Calculated properties

H-passivated Si(100)-(2×1), each dimer atom bonded to one H, reaction Si-H* + BCl3 → Si-BCl2* + HCl (ligand exchange on a hydrogen-ended surface), 1.18 nm² cell; RPBE//r2SCAN+rVV10 (remark: not checked against measurements); adsorption energy before reaction (negative if bound): 0.20 eV; reaction energy after desorption of the gaseous product, relative to the separated reactants: 0.83 eV; reaction energy excluding product desorption (separated reactants to adsorbed products): 1.01 eV; energy cost of desorbing the gaseous product from the surface: -0.18 eV
interstitial C at the coincidence interface of C54 TiSi2(001) with Si-terminated 3C-SiC(111), one solute atom per 0.59 nm², matched at 3:7 surface cells, rotated by 10.7°, SiC strained by 1.6% and 1%, with a the shortest axis and c the longest; DFT-PBEsol (remark: the same calculation in r2SCAN missed its lab check; an idealized interface, with no sites tried inside the SiC); effect of solute on work of separation, per solute atom, Rice-Wang (positive = cohesion-enhancing, negative = embrittling), TiSi2-side fracture surface carrying the solute: -0.50 eV